Formula, Method, Remark, log10 k_f(200 °C) in s⁻¹, log10 k_f(300 °C) in s⁻¹, log10 k_f(400 °C) in s⁻¹
surface reaction Ru(C2H4)Cl(CO)3_ads → RuCl(CO)3_ads + C2H4_ads over Ru(0001), harmonic transition-state theory on rev-vdW-DF2, "this method missed its lab check on barriers; a ligand is bound by another atom than usual; only an estimate, as no saddle converged", 5.3, 6.9, 8.0